DFT results

| Crystal | Symmetry | System | Method | Remark | Result |
|---|---|---|---|---|---|
| RhFe2Cr | I4/mmm | - | vdW-DF | doubtful | density of states within about 0.2 eV of the Fermi level 1.113 states/eV per atom; mean Fermi velocity 2.925 10⁵ m/s; spin polarisation near the Fermi level -17.46 %; largest spin moment on one atom 2.186 μB |
| In4Cd3 | R-3m | - | DFT (r2SCAN) | - | density of states within about 0.2 eV of the Fermi level 0.424 states/eV per atom |
| CoPd2PtS6 | R-3 | on the lattice of CoPd2PtSe6 | DFT (r2SCAN) | - | density of states within about 0.2 eV of the Fermi level 0.582 states/eV per atom |
| Mn2Fe5Ni | P4mm | - | rev-vdW-DF2 | - | density of states within about 0.2 eV of the Fermi level 1.166 states/eV per atom; spin polarisation near the Fermi level 15.60 %; largest spin moment on one atom 2.537 μB |
| ordered Sn0.875Si0.125 | Cm | - | DFT (r2SCAN) | - | density of states within about 0.2 eV of the Fermi level 0.041 states/eV per atom |
| niobium disulfide | P4_2/mnm | - | TASK | - | density of states within about 0.2 eV of the Fermi level 0.471 states/eV per atom |
| cuprous oxide | P4_2/mnm | - | DFT (r2SCAN) | - | density of states within about 0.2 eV of the Fermi level 0.098 states/eV per atom |
| AgCuPt6Fe2 | Cm | - | PBEsol+SOC | - | density of states within about 0.2 eV of the Fermi level 0.744 states/eV per atom; largest spin moment on one atom 3.057 μB; largest orbital moment on one atom, in size 0.074 μB |
| TiWNi2Al4 | Pmm2 | - | DFT (PBEsol) | - | density of states within about 0.2 eV of the Fermi level 0.616 states/eV per atom |
| MnLuLi2Se4 | P2/m | - | MGGAC | - | density of states within about 0.2 eV of the Fermi level 0.249 states/eV per atom; spin polarisation near the Fermi level 99.83 %; largest spin moment on one atom 4.142 μB |
| CrCaF6 | Fm-3m | - | DFT (r2SCAN) | - | density of states within about 0.2 eV of the Fermi level 0.931 states/eV per atom; spin polarisation near the Fermi level 100 %; largest spin moment on one atom 2.010 μB |
| WTi2C2 | P4/mbm | - | DFT (PBEsol) | - | density of states within about 0.2 eV of the Fermi level 0.262 states/eV per atom; shear modulus (Hill average) 204.4 GPa; Young's modulus (Hill average) 496.8 GPa; elastic constant C11 631.8 GPa; elastic constant C12 92.90 GPa; elastic constant C13 162.1 GPa |